Simulation summary

Calculations on β-PbO in Pbcm with r2SCAN+rVV10 yield a formation energy from the elements of -1.27 eV atom⁻¹. Experiment gives it a formation enthalpy of -215.33 kJ/mol (β, yellow, orthorhombic, 298.15 K).

With a model fitted to full electron-phonon transport (PBEsol, on bands fitted to HSE06's, with spin-orbit coupling), we obtain for AgMg2AlTe4 in #121 an optimised power factor S²σ for hole doping (directional mean, model calibrated on full matrix elements) of 7.2 μW/(cm K²).

Calculations on GaSiO3 in #1 with HSE yield a volume of 13.6 Å3/atom.

With B3LYP, of the electrons alone, at long wavelengths, we obtain for ordered Ga0.75Al0.25N in #8 a refractive index anisotropy (Δn) of 0.031 and a refractive index of 2.204.